Task: estimate the HSE06 hybrid DFT result for trigonal BiZrNbO6 [P-31c].
Answer: computed direct band gap 3.50 eV, computed band-gap energy (incl. SOC) 2.65 eV and computed SOC-corrected minimum direct gap 2.87 eV

Q: What does r2SCAN+rVV10 give for CsBiGeTe3 [P21/m]?
A: The E(VB) − E(VB−1) is 0.27 eV.

Q: What does r2SCAN meta-GGA give for monoclinic Dy2Mo3Si4 [P21/c]?
A: The avg. Bader vol. (Dy) is 15.3 Å3, the avg. Bader vol. (Mo) is 16.7 Å3 and the avg. Bader vol. (Si) is 17.4 Å3.

Q: What does HSE06 hybrid DFT give for KLiFeCl4 [P21]?
A: The maximum magnitude of the atomic-sphere moment μ(Fe) is 3.57 μ_B.

Q: What does r2SCAN+rVV10 give for trigonal Rb3Mg2CdCl9 [P-3m1]?
A: The nearest-neighbour bond length d(Mg–Cl) is 2.48 Å, the nearest-neighbour bond length d(Cd–Cl) is 2.59 Å and the nearest-neighbour bond length d(Rb–Cl) is 3.55 Å.

Task: estimate the r2SCAN+U result for orthorhombic Ce2(SeO3)3 [Pnma].
Answer: mean atoms-in-molecules (AIM) charge on Ce 2.29 e, mean atoms-in-molecules (AIM) charge on Se 2.04 e and mean atoms-in-molecules (AIM) charge on O -1.19 e

Q: What does r2SCAN meta-GGA give for monoclinic Th(SeO3)(SeO4) [P21/c]?
A: The E(VB) − E(VB−1) is 0.00 eV.

Q: What does r2SCAN meta-GGA give for Mg2PtCu [I-4m2]?
A: The N(E_F) with SOC is 0.34 per eV per atom and the atomization energy per atom with SOC is 3.57 eV/atom.

Task: estimate the HSE06 hybrid DFT result for monoclinic Cs2PuB2O7 [C2/c].
Answer: computed direct band gap 2.98 eV

Q: What does r2SCAN meta-GGA give for cubic VMo2Cr [F-43m]?
A: The avg. Bader vol. (V) is 10.9 Å3, the avg. Bader vol. (Mo) is 16.8 Å3 and the avg. Bader vol. (Cr) is 12.5 Å3.

Q: What does r2SCAN meta-GGA give for Sr5AgGa2 [I4/mcm]?
A: The per-atom electron population of the occupied Ag(4d) states is 9.9, the centroid of the occupied Ag 4d PDOS (E_F = 0) is -4.68 eV, the per-atom electron population of the occupied Ga(4s) states is 1.5, the centroid of the occupied Ga 4s PDOS (E_F = 0) is -5.69 eV, the per-atom electron population of the occupied Ga(4p) states is 3.1 and the centroid of the occupied Ga 4p PDOS (E_F = 0) is -1.11 eV.

When BaMoO4 (scheelite, I41/a) is measured, the optical gap is 4.3 eV (powder, solid-state synthesis at 900 C, crystallite size 154 nm, UV-Vis absorption).
Task: estimate the HSE06 hybrid DFT result for tetragonal BaMoO4 (barium molybdate(VI)) [I41/amd].
Answer: computed band gap E_g 5.42 eV

Q: What does r2SCAN meta-GGA give for monoclinic MgB2S4O16 [C2/c]?
A: The pressure derivative of the band gap is 74.3 meV/GPa, the computed dE_g/d ln V is -2.49 eV, the computed rate of change of the minimum vertical gap with the natural logarithm of volume is -2.29 eV and the incompressibility K is 33.6 GPa.

Task: estimate the r2SCAN meta-GGA result for cubic Ta7Ir [Pm-3].
Answer: N(E_F) with SOC 0.91 per eV per atom and atomization energy per atom with SOC 7.65 eV/atom

Q: What does r2SCAN meta-GGA give for orthorhombic SrMoON2 [Pmc21]?
A: The formation energy is -1.44 eV/atom.

Task: estimate the r2SCAN meta-GGA result for orthorhombic Fe3Pd4Au [Pmma].
Answer: g(E_F) 0.53 per eV per atom

Q: What does r2SCAN+U+rVV10 give for monoclinic Rb3Tl3CrBr8 [C2/m]?
A: The VB effective density of states at 300 K is 3.1e+20 cm⁻³, the VB1–VB2 splitting in the spin channel of the VBM is 0.71 eV and the energy separation between the spin-up and spin-down valence-band maxima is 1.01 eV.

Q: What does r2SCAN meta-GGA give for Ti4MoN4 [I4/m]?
A: The formation energy is -1.63 eV/atom.

Task: estimate the r2SCAN shifted to the HSE06 gap result for orthorhombic Li2MgGeS4 [Pmn21].
Answer: refractive index along the a axis at 589 nm 2.11, index of refraction along b at a wavelength of 589 nm 2.11 and RI at 589 nm (along c) 2.13

Task: estimate the r2SCAN meta-GGA result for KMnO4 [Pnma].
Answer: hole effective mass along [010] 2.8 mₑ, effective mass of holes in the c direction 7.6 mₑ and effective hole mass parallel to a 29 mₑ

Task: estimate the r2SCAN+rVV10 result for Sr2GeSb2 [P21/c].
Answer: pressure derivative of the band gap -12.1 meV/GPa, computed dE_g/d ln V 0.44 eV, computed rate of change of the minimum vertical gap with the natural logarithm of volume 0.04 eV and incompressibility K 36.3 GPa

Q: What does HSE06 hybrid DFT give for monoclinic PbFeCl5 [C2/c]?
A: The computed band gap E_g is 1.93 eV.

Task: estimate the HSE06 hybrid DFT result for monoclinic YbCu2Mo3O12 [P21/m].
Answer: computed band gap E_g 0.57 eV

Task: estimate the r2SCAN meta-GGA result for orthorhombic Au8In2Sn [Immm].
Answer: N(E_F) with SOC 0.29 per eV per atom

Q: What does r2SCAN meta-GGA give for Y4ScZn5 [P4/mmm]?
A: The per-atom electron population of the occupied Y(4d) states is 2.5, the centroid of the occupied Y 4d PDOS (E_F = 0) is -1.75 eV, the per-atom electron population of the occupied Sc(3d) states is 2.1, the centroid of the occupied Sc 3d PDOS (E_F = 0) is -1.48 eV, the per-atom electron population of the occupied Zn(3d) states is 9.9 and the centroid of the occupied Zn 3d PDOS (E_F = 0) is -7.19 eV.

Q: What does HSE06 hybrid DFT give for orthorhombic Ho(SeO3)Cl [Pnma] (remark: 4f levels left out)?
A: The computed band gap E_g is 6.03 eV.

Q: What does r2SCAN+rVV10 give for rhombohedral K4La3BiS8 [R-3m]?
A: The per-atom electron population of the occupied K(3p) states is 6.0, the DOS-weighted average of E − E_VBM over occupied K 3p states is -12.59 eV, the per-atom electron population of the occupied La(5d) states is 1.7, the per-atom electron population of the occupied La(4f) states is 0.2, the DOS-weighted average of E − E_VBM over occupied La 4f states is -0.71 eV and the per-atom electron population of the occupied Bi(6s) states is 2.0.

Task: estimate the r2SCAN meta-GGA result for cubic TiCoRhGe [F-43m].
Answer: avg. Bader vol. (Ti) 9.2 Å3, avg. Bader vol. (Co) 12.3 Å3, avg. Bader vol. (Rh) 17.6 Å3 and avg. Bader vol. (Ge) 14.6 Å3

Q: What does r2SCAN meta-GGA give for monoclinic Nb2VW2Mo4 [C2/m]?
A: The g(E_F) is 0.49 per eV per atom.

Q: What does r2SCAN+rVV10 give for tetragonal Al2SnSe4 [I4/m]?
A: The computed band gap E_g is 0.73 eV.

Task: estimate the r2SCAN meta-GGA result for RbCuMnS3 [P21/m].
Answer: per-atom electron population of the occupied Rb(4p) states 6.0, centroid of the occupied Rb 4p PDOS (E_F = 0) -11.57 eV, per-atom electron population of the occupied Cu(3d) states 9.6, centroid of the occupied Cu 3d PDOS (E_F = 0) -2.62 eV, per-atom electron population of the occupied Mn(3d) states 5.3 and centroid of the occupied Mn 3d PDOS (E_F = 0) -3.89 eV

Q: What does r2SCAN meta-GGA give for hexagonal La3Rh9Sn3Si2 [P-62m]?
A: The g(E_F) is 0.20 per eV per atom.